DFT results

| crystal | symmetry | case | functional | remark | result |
|---|---|---|---|---|---|
| Be2 Nb3 | #127 | - | RPBE + Boltzmann transport | the same calculation in r2SCAN missed its lab check; the mean free path is too short for Boltzmann transport to be reliable | phonon-limited resistivity at 373 K (along a) 63.8 μΩ cm; phonon-limited resistivity at 373 K (along c) 38.6 μΩ cm; phonon-limited resistivity at 373 K (averaged over directions) 52.4 μΩ cm |
| reaction Rh(hfac)* → Rh* + hfac* on Rh(111) | - | hfac: hexafluoroacetylacetonate | rev-vdW-DF2 | this method missed its lab check | activation barrier from the adsorbed reactant 0.37 eV |
| gaseous AsCl2(NHtBu) | - | name: (tert-butylamino)dichloroarsine | PBE0-D3(BJ)//ωB97X-D3(BJ) | not checked against measurements | vertical ionization energy 9.12 eV; adiabatic electron affinity 1.36 eV; anion vertical detachment energy 2.97 eV |
| fluorinated wurtzite ZnO(10-10), with 11.9 F per nm² | - | reaction Zn(PEt3)2* + 2 F* → Zn vacancy + ZnF2(PEt3)2(g) at a top Zn atom (originally bonded to 4 F and 1 O), 1.34 nm² cell | RPBE//r2SCAN+rVV10 | not checked against measurements; a state may be metastable; crowded by its periodic images; the surface is metastable, as it has a lower form | desorption energy of the etch product 0.16 eV |
| amorphous In-Ga-Zn-O (In:Ga:Zn = 4:1:1) | - | O atom (neighbours In at 2.06 Å (which has 5 O), In at 2.13 Å (5 O), In at 2.21 Å (5 O), In at 2.45 Å (5 O); 2.4 Å from the defect) at an O vacancy (charge +2; the missing O was bonded to 2 In and 2 Ga; nearest metals Ga at 2.2 Å, In at 2.3 Å, In at 2.5 Å, Ga at 2.8 Å and Zn at 3.3 Å) | r2SCAN with a full core hole | such values missed their lab check; a learned potential made the glass; includes a lasting rearrangement of the glass | shift of the onset of the O K-edge absorption (relative to the same atom without the defect) 0.13 eV; shift of the centroid of the O K-edge absorption (relative to the same atom without the defect) -0.10 eV |
| hydroxylated (1̄11) surface of monoclinic HfO₂ with 2.3 terminal and 2.3 bridging OH groups per nm² | - | surface Hf atom (bonded to 6 O, and to O of the adsorbate; 1.8 Å below the adsorbate-free surface's top heavy atom) beside intact adsorbed iPrOH, adsorption density 0.76 nm⁻² | r2SCAN+rVV10 | - | shortest bond length Hf-O 2.07 Å; longest bond length Hf-O 2.25 Å; bond length Hf-O (to the adsorbate) 2.26 Å |
| substitutional Sb on Si sites at the (101) twin boundary of C54-TiSi₂ | - | area per solute 0.80 nm², axis convention a < b < c | r²SCAN | not checked against measurements; the host has moments that may be an artifact | Rice-Wang change in the work of separation per solute atom (negative if embrittling) (solute left where the cleavage finds it) -1.91 eV; change in the work of separation per area (solute left where the cleavage finds it) -0.38 J/m²; free-surface segregation energy from a substitutional site in bulk TiSi2 (negative if bound) (solute left where the cleavage finds it) -1.60 eV |
| substrate-free ZrO₂ film 4 cation layers thick, cut parallel to the (001) plane of the tetragonal P42/nmc crystal | - | indexing cell: 3.6 × 3.6 × 5.2 Å, surface substitution: O → 2 F, count on each face: 2 per 26 Å² cell | r2SCAN+rVV10 | not checked against measurements; the film left that phase as it relaxed, and what it became depends on the search | excess energy per surface area (mean of both faces, relative to the crystal and free HF and H2O at 0 K) -1.322 J/m²; energy relative to the bulk monoclinic (P21/c) phase and free HF and H2O at 0 K -472.1 meV per cation; energy change from the bare film (per O replaced by 2 F, taking up HF and giving off H2O, negative if favorable) -2.380 eV; magnitude of the difference between its faces' vacuum levels 0.00 eV |
| bcc W(110)/melt-quenched W₂N/bcc W(110) junction with a W₂N thickness of about 10 Å | - | ground state among 3 small samples only, first-named layer at the bottom, close-packed rows parallel across the stack | LAK + Landauer transport | the same calculation in r2SCAN missed its lab check on sharp joins of pure metals; a learned potential made the glass; the film has reacted with the leads | specific resistance 4.34 fΩ m²; mean electron reflection probability 75.2 %; Landauer conductance per area 0.1733 ×10¹⁵ S/m² |
| IGZO | #10 | Se_O defect, ordered-cation cell, O site, neighbours 2 Ga + 2 Zn, d_avg = 2.03 Å, M = 1 μB (q = +1), M = 0 μB (q = 0), metastable at q = 0 | HSE06 | one charge is never the lowest (negative U) | transition level above valence band (+1/0) 1.23 eV; transition level below conduction band (+1/0) 1.79 eV |
| CH₃CH₂CH₃ adsorbed on the Al/Ir termination of IrAl(110) | - | - | r2SCAN+rVV10//rev-vdW-DF2 | the same calculation in rev-vdW-DF2 missed its lab check | adsorption energy (negative if bound) -0.44 eV; formation energy (against CH4(g) and H2(g)) 1.07 eV |
| tungsten | #229 | Au_W defect | RPBE + defect scattering theory | - | residual resistivity in the dilute limit 9.77 μΩ cm per at.% |